DFT results

Within rev-vdW-DF2, the band of the bend of SiH bonded to three Si (4 modes per cell) at the reacting site after the step N-H* + MoO2Cl2 → N-MoO2Cl* + HCl on Si(100)-2×1 saturated with one NH2 and one H per dimer (NH2 groups aligned on one side of the row) (supercell cross-section 1.2 nm²) (remark: not checked against measurements; the product may have lower forms) is found to have an out-of-plane IR intensity per cell of 2.6 km/mol. A defect pair of an aluminum-for-silicon substitution and a vacancy on the carbon sublattice in 4H-SiC (P6_3mc) (4H polytype, charge -2, spin 1/2, on the hexagonal site of Si and the quasi-cubic site of C, about Cs symmetry, nucleus: Si with 4 C at 1.87 to 1.90 Å, 3.13 Å from the atom with the most spin, mean of 2 alike) was studied in HSE06 (remark: rough, as it's sensitive to the k-mesh; the isotropic part lacks core polarization), where its A_iso(²⁹Si) equals -9.99 MHz and its anisotropic ²⁹Si hyperfine constant b (A∥ = a + 2b) equals -2.33 MHz. an O vacancy with added F near the interface of HfO2/SiO2 on Si0.75Ge0.25(001) strained to Si (interface 1: top Si0.75Ge0.25(001) face/a-SiO2, site 0.1 Å into the SiO2) was studied in HSE06 (remark: one site in one model), where its total spin magnetic moment (q = +1) equals 0.00 μB, its F–Si bond length, the shortest bond of the F atom, in charge state +1 equals 1.785 angstrom and its IAO charge on the fluorine atom (q = +1) equals -0.47 e. Within RPBE ΔSCF on r2SCAN+rVV10 geometries, a C atom (bonded to H and 2 C; one of 3 alike) of intact adsorbed Pt(MeCp)Me3 on bare TiN (100) substrate (surface concentration Γ = 0.86 nm⁻²) (remark: not checked against measurements; partly dissociated, with a bond stretched by over 18%) is found to have a core-level C 1s binding-energy shift (relative to C bonded to H, 2 C and Pt in gaseous Pt(MeCp)Me3, 1.43, 1.43 and 2.33 Å from its heavy neighbours, after adding the adsorbate-free surface's work function) of -2.86 eV. the gas-phase dissociation Hf(NH2)(NMe2) → Hf(NMe2) + NH2 was studied in CCSD(T)//ωB97X-D3(BJ) (remark: not checked against measurements), where its bond cleavage energy at 0 K equals 4.47 eV. Within r2SCAN ΔSCF on r2SCAN+rVV10 geometries, a Mo atom (in F4H3MoN2; bonded to 4 F and N, and to N of the surface) of the adsorbed product of the step N-MoF5* + N2H4 → N-MoF4(NHNH2)* + HF (earlier: MoF6 binds at N-H and loses F as HF) on β-Si3N4(0001) slab terminated by 6.0 NH2 and 6.0 NH per square nanometer of surface (surface concentration Γ = 0.67 nm⁻²) (remark: its lab check passed, but had no case like this; its calibration, in a metal, may not carry over; the product may have lower forms; less sure, as electrons probably drifted into a level that the hole pulls down; functionals disagree widely; less sure for a transition metal in a compound) is found to have a Mo 3d5/2 binding energy (referenced to the vacuum level of the adsorbate-free surface, calibrated to one measured line) of 235.22 eV. initially bare Pt(111), after adsorbing 11.2 Cl per nm² (0.80 nm² cell) was studied in RPBE//r2SCAN+rVV10 (remark: a rebuilt layer, which a real surface needn't reach; r2SCAN+rVV10 missed its lab check on level shifts; r2SCAN+rVV10's magnetism here may be an artefact), where its Φ equals 6.78 eV and its ΔWF vs. unmodified surface equals 1.28 eV. Within ωB97X-D3(BJ), gaseous FeCpCl(CO)⁻ (quartet, anion of: carbonylchloro(cyclopentadienyl)iron) (remark: a ground state's spin is unsure) is found to have a Hirshfeld atomic spin population of chlorine of 0.08 and a Hirshfeld fragment spin population ρ_spin of the carbonyl ligand of -0.22.